At the PET-MAD-S 1.6 (machine-learned potential) level, VTa2Mo [P4/mmm] shows a softest optical mode frequency at q = 0 (negative if unstable) of 99.66 cm⁻¹.
According to optB88-vdW, Sr4BiTe2Br [I4/mmm] has a calculated E_g^dir of 1.023 eV.
At the r²SCAN level, Na2CuSiS2Se2 [Fmm2] shows a softest optical mode frequency at q = 0 (negative if unstable) of 77.48 cm⁻¹.
At the r²SCAN level, MnO [Cmc2_1] shows a largest on-site spin moment of 4.079 μ_B. As measured, MnO (Fm-3m) has an ordered moment of 4.79 μB (for Mn).